compound  symmetry  theory  WMoSSe3–WMoSTe3 mixing energy (Pm endmembers as reference) [meV/atom]
Mo2 S2 Se1 Te5 W2  Cm  r2SCAN+D3(BJ)  2.518